Simulation summary

crystal	space group	system	functional	Seebeck coefficient with 10¹⁹ electrons per cm³ at 600 K from the bands alone [μV/K]	conductivity mass with 10¹⁹ electrons per cm³ at 600 K [mₑ]	complexity factor with 10¹⁹ electrons per cm³ at 600 K	peak power factor with electrons at 600 K for 10 fs [μW/(cm K²)]	peak power factor with electrons at 600 K for 10 fs along the best axis [μW/(cm K²)]	ratio of the best axis's peak power factor with electrons at 600 K to the worst axis's at that doping
ordered Cd0.5Zn0.5Sb2	P41, #76	temperature: 600, bands: hse06, doping: 19	Boltzmann transport at a constant relaxation time (r2SCAN's bands fitted to HSE06's, with spin-orbit coupling)	-408	0.47	4.0	32.5	44.0	4.4